Calculated properties

| formula | method | formation enthalpy [eV per atom] |
|---|---|---|
| α-Li5AlO4 | DFT-r2SCAN | -2.4 |